an isolated pair of neutral F and Lu atoms, lowest electronic state found, relative to the separate atoms by scalar-relativistic MP2 (remark: not checked against measurements) -> two-body interaction energy at 1.1 Å separation 29.73 eV, two-body interaction energy at 1.2 Å separation 15.47 eV, two-body interaction energy at 1.3 Å separation 6.207 eV, two-body interaction energy at 1.4 Å separation 0.232 eV, two-body interaction energy at 1.5 Å separation -3.518 eV, two-body interaction energy at 1.6 Å separation -5.758 eV
V_O defect in the interface region of a-Al₂O₃ on a-InGa₃Zn₂O₈, 0.4 Å into the amorphous Al2O3 from interface 2, total charge +1, reaction: H in the O vacancy → the vacancy + H on a nearby anion by HSE06 + transition-state theory with a kT/h prefactor (remark: one path at one site in one model; the products have a lower arrangement; not checked against measurements) -> log10(k_reverse [s⁻¹]) at 125 °C, incl. ZPE 10.2, log10(k_reverse [s⁻¹]) at 400 °C, incl. ZPE 11.5
SiC [P63mc], N on C's site at the Si core of the basal 90° Shockley partial, 4H polytype, Burgers vector 1/3⟨1-100⟩, line along ⟨11-20⟩, glide plane (0001), core structure: glide set, with the double-period reconstruction, one defect per 12.3 Å of line by HSE06 on r²SCAN geometries (remark: the same calculation in r2SCAN missed its lab check in Si) -> segregation energy to the dislocation for charge state +1, sign chosen so that positive means attraction 0.35 eV
otherwise H-covered Ge(001)-2×1, reaction PH3(g) → PH2* + H* (dissociative adsorption; PH2 goes to the Ge atom and H to the Sn atom) at the two atoms of one dimer (bare Ge and bare Sn), 2.56 nm² cell by transition-state theory on HSE06-D3(BJ)//r²SCAN+rVV10 with a ωB97M-V cluster correction (remark: r2SCAN+rVV10 missed its lab check on barriers) -> log10 r (r in s⁻¹ per free site), from the gas phase at 1 Torr and 300 °C -0.9, log10 r (r in s⁻¹ per free site), from the gas phase at 1 Torr and 400 °C -0.4, log10 r (r in s⁻¹ per free site), from the gas phase at 1 Torr and 500 °C -0.1, log10 k_ads→TS (k in s⁻¹) at 300 °C 1.1, log10 k_ads→TS (k in s⁻¹) at 400 °C 2.7, log10 k_ads→TS (k in s⁻¹) at 500 °C 4.0